Computed values

[r²SCAN] Al2Cu3Ru [Cmmm]: density ρ = 7.499 g/cm^3, avg. NN distance r_NN = 2.519 angstrom, cell parameter a = 3.818 angstrom, b = 10.81 angstrom, length of lattice vector c = 3.710 angstrom, average distance from the Ru site to its 12 nearest neighbors = 2.611 angstrom
[PET-OMat-S (machine-learned potential)] Ir3Nb [P63/mmc], on the lattice of WIr3: lowest optical phonon frequency at Γ (imaginary shown as negative) = 106.5 cm⁻¹
[r²SCAN0+SOC] LuIn2AuO6 [P-1]: computed VBM–CBM gap = 4.4 eV
[CAM-B3LYP] LuScB2O6 [R-3], +0.5% uniaxial strain along [0001]: computed VBM–CBM gap = 9.9 eV
[HSE06] IrB4 [R-3m], on the lattice of NiB4: near-Fermi-level density of states (DOS, window half-width ≈ 0.2 eV) = 0.273 states/eV per atom
[HSE03] Hf4AsC2S [P-6m2]: volume per atom = 15 Å3/atom
[PBE0+SOC] Ca3SnF2 [Cmcm], -0.8% biaxial strain in the (001) plane: computed VBM–CBM gap = 2.0 eV
[r²SCAN] InCu2Mg3 [P4/mmm], +1.5% biaxial strain in the (001) plane, other dimensions held (remark: doubtful: the k-mesh, or the interpolation on it, may be too coarse): strain energy = 3.830 meV/atom, average in-plane stress (tensile positive) = 1.922 GPa
[r²SCAN] Ba2HfZrO6 [Fm-3m], -3% biaxial strain in the (001) plane, other dimensions held: avg. NN distance r_NN = 2.204 angstrom, minimum first-shell coordination distance d_min of Zr = 2.040 angstrom, longest Zr bond length in the first coordination shell = 2.106 angstrom
[r²SCAN-L] Pd3Hf5 [P4/mmm]: computed VBM–CBM gap = 0.0 eV
[PBEsol] α-tungsten diphosphide, -1.5% uniaxial strain along [100]: near-Fermi-level density of states (DOS, window half-width ≈ 0.2 eV) = 0.266 states/eV per atom, strain energy = 4.223 meV/atom, uniaxial stress (+ tensile, − compressive) = -6.359 GPa
[r²SCAN+D3(BJ)] Be2Na2SbAs [P-3m1], 2 + 2 superlattice: enthalpy of formation = -0.4 eV per atom